{"formula": "HfO3Sn", "sg": "R-3", "xc": "r2SCAN meta-GGA", "formation energy [eV atom⁻¹]": -2.7}
{"formula": "wurtzite-stannite CdCu2GeS4", "xc": "r2SCAN meta-GGA", "formation energy [eV atom⁻¹]": -0.5}
{"formula": "GaIn3S6", "sg": "I41/amd", "xc": "r2SCAN meta-GGA", "formation energy [eV atom⁻¹]": -0.8}
{"formula": "Ti4N3", "sg": "Cmmm", "xc": "r2SCAN meta-GGA", "formation energy [eV atom⁻¹]": -1.8}
{"formula": "In31RhSb32", "sg": "Cm", "xc": "r²SCAN+rVV10", "formation energy [eV atom⁻¹]": -0.2}
{"formula": "Cu2KO12Rh6", "sg": "C2/m", "xc": "r2SCAN meta-GGA", "formation energy [eV atom⁻¹]": -0.9}
{"formula": "B9C19K3N4", "sg": "R3m", "xc": "r2SCAN meta-GGA", "formation energy [eV atom⁻¹]": -0.4}
{"formula": "Ir2Si", "sg": "Fm-3m", "xc": "r2SCAN meta-GGA", "formation energy [eV atom⁻¹]": -0.5}
{"formula": "InMo2O6Ti", "sg": "Amm2", "xc": "r2SCAN meta-GGA", "formation energy [eV atom⁻¹]": -2.1}
{"formula": "AcO4Ta", "sg": "Cmc21", "xc": "r2SCAN meta-GGA", "formation energy [eV atom⁻¹]": -3.5}
{"formula": "LiBiS2", "sg": "R-3m", "xc": "r²SCAN+rVV10", "formation energy [eV atom⁻¹]": -0.9}
{"formula": "O5Ta2", "sg": "P63/mmc", "xc": "HSE06 hybrid DFT", "formation energy [eV atom⁻¹]": -2.9, "experiment": "O5Ta2 (phase not stated): formation enthalpy = -488.8 kcal/mol (298 K, combustion calorimetry)"}
{"formula": "Li2MgSeSiTe3", "sg": "Cm", "xc": "r²SCAN+rVV10", "formation energy [eV atom⁻¹]": -0.8}
{"formula": "AuMgO3Sc", "sg": "R-3m", "xc": "r2SCAN meta-GGA", "formation energy [eV atom⁻¹]": -2.6}
{"formula": "Al12BaCo10Li7", "sg": "Amm2", "xc": "r2SCAN meta-GGA", "formation energy [eV atom⁻¹]": -0.4}
{"formula": "GeO3Sn", "sg": "R-3", "xc": "r2SCAN meta-GGA", "formation energy [eV atom⁻¹]": -1.5}
{"formula": "Ba4OSe3", "sg": "Pmmn", "xc": "HSE06 hybrid DFT", "formation energy [eV atom⁻¹]": -2.3}
{"formula": "Al2Be4O7", "sg": "C2221", "xc": "r2SCAN meta-GGA", "formation energy [eV atom⁻¹]": -2.9}
{"formula": "AcAg2Cd8Tl", "sg": "I41/amd", "xc": "r2SCAN meta-GGA", "formation energy [eV atom⁻¹]": -0.2}
{"formula": "HgCdBe3Se5", "sg": "C2221", "xc": "r²SCAN+rVV10", "formation energy [eV atom⁻¹]": -0.7}
{"formula": "Ca3Se6Si2", "sg": "C2/m", "xc": "r2SCAN meta-GGA", "formation energy [eV atom⁻¹]": -1.5}
{"formula": "AlFeGe2O7", "sg": "P-1", "xc": "r²SCAN+U", "formation energy [eV atom⁻¹]": -2.2}
{"formula": "Hf2Zr3Ru4Pt2", "sg": "I4/mmm", "xc": "r2SCAN meta-GGA", "formation energy [eV atom⁻¹]": -0.8}
{"formula": "In15CmTe8Se16", "sg": "Cm", "xc": "r²SCAN+rVV10", "formation energy [eV atom⁻¹]": -0.6}
{"formula": "CaGaLa2", "sg": "P4/mmm", "xc": "r2SCAN meta-GGA", "formation energy [eV atom⁻¹]": -0.2}
{"formula": "GdZr7O15F", "sg": "P1", "xc": "r2SCAN meta-GGA", "formation energy [eV atom⁻¹]": -3.7}
{"formula": "Y3InO6", "sg": "R-3", "xc": "r2SCAN meta-GGA", "formation energy [eV atom⁻¹]": -3.4}
{"formula": "LaMo5O72UY35", "sg": "P1", "xc": "r2SCAN meta-GGA", "formation energy [eV atom⁻¹]": -3.6}
{"formula": "ScAg3Hg2", "sg": "C2/m", "xc": "r2SCAN meta-GGA", "formation energy [eV atom⁻¹]": -0.2}
{"formula": "Ag3ThO4", "sg": "Pm-3n", "xc": "r2SCAN meta-GGA", "formation energy [eV atom⁻¹]": -1.3}
{"formula": "SeTa2Te3", "sg": "Cm", "xc": "r²SCAN+D4", "formation energy [eV atom⁻¹]": -0.5}
{"formula": "Al17Gd8Lu4N3O45Si3", "sg": "P1", "xc": "r2SCAN meta-GGA", "formation energy [eV atom⁻¹]": -3.4}